orthorhombic Gd2W3O12 (gadolinium tungstate) (Pbcn) by r2SCAN+U, with HSE06's ε∞ -> wavenumber of the highest vibrational mode at the Brillouin zone center with TO–LO splitting 1013 cm^-1, Δn(0) 0.0821
tetragonal K2MnBr5 (potassium manganese bromide) (I4mm) by r2SCAN+rVV10, with HSE06's ε∞ -> wavenumber of the highest vibrational mode at the Brillouin zone center with TO–LO splitting 283 cm^-1
triclinic Mn3Fe4V6O24 (manganese iron vanadium oxide) (P-1) by r2SCAN+U+rVV10, with HSE06's ε∞ -> wavenumber of the highest vibrational mode at the Brillouin zone center with TO–LO splitting 1013 cm^-1
monoclinic RbGdW2O8 (rubidium gadolinium tungsten oxide) (C2/c) by r2SCAN+U, with HSE06's ε∞ -> wavenumber of the highest vibrational mode at the Brillouin zone center with TO–LO splitting 941 cm^-1
monoclinic FeMgGe2O6 (C2/c) by r2SCAN+U, with HSE06's ε∞ -> wavenumber of the highest vibrational mode at the Brillouin zone center with TO–LO splitting 880 cm^-1
ZnFeRhO4 (Imma) by r2SCAN+U, with HSE06's ε∞ -> wavenumber of the highest vibrational mode at the Brillouin zone center with TO–LO splitting 653 cm^-1, greatest of the three principal refractive indices 2.34
monoclinic Fe2P3O10 (P21/m) by r2SCAN+U, with HSE06's ε∞ -> wavenumber of the highest vibrational mode at the Brillouin zone center with TO–LO splitting 1323 cm^-1, reciprocal effective permittivity for polarons (1/ε∞ − 1/ε0) 0.159
Gd5Y3O12 (C2) by r2SCAN, with HSE06's ε∞ -> wavenumber of the highest vibrational mode at the Brillouin zone center with TO–LO splitting 608 cm^-1